Computed values

AcVO₃ [I4/mcm] by r²SCAN → largest atomic moment 1.43 μB, magnetisation 0.00 T, lead of parallel spins over the best other order -63 meV per magnetic atom
SrMnSbO6 [P312] by r²SCAN → largest atomic moment 2.00 μB, magnetisation 0.19 T, lead of parallel spins over the best other order 14 meV per magnetic atom